DFT results

Calculations on HfI4 adsorbed on a full inhibitor layer of butylphosphonic acid (bound by BuPO3H2 + OH* → PC4H10O3* + H2O; 3.4 per nm²) on amorphous SiO2 with 4.1 OH per nm² (1.45 nm² cell, gas at 10 Pa) with transition-state theory on rev-vdW-DF2//r2SCAN+rVV10 (remark: not checked against measurements; one patch of a glass that a learned potential made; the slab has a lower form; with estimated vibrations) yield a log10 of the equilibrium site occupancy (fraction of sites) by the intact molecule at 250 °C, neglecting reactions of -2.3.